Calculated properties

Formula; Symmetry; Method; Result
CsRbNa2S2; P4mm, no. 99; DFT-r2SCAN; "length of lattice vector a 4.753 angstrom; unit-cell parameter c 7.737 angstrom; mass per unit volume 3.121 g/cm3; ⟨dNN⟩ 3.050 angstrom; average bond length from Na to its 4 closest atoms 2.824 angstrom"
ordered Zr0.5Ti0.5Te2; C2/m, no. 12; LDA (VWN); N(E) within ~0.2 eV of EF 0.427 states/eV per atom